First-principles data

With DFT (LDA), we obtain for two parallel MoSi2N4 layers sliding from AbBcBbA BcCaCcB to AbBcBbA CaAbAaC registry (under 8 GPa of vertical compressive stress, atomic planes lettered upward, capitals mark anions) (remark: not checked against measurements) a 2D elastic coefficient C11 for an individual layer of 560.1 N/m and a 2D elastic coefficient C12 for an individual layer of 168.8 N/m.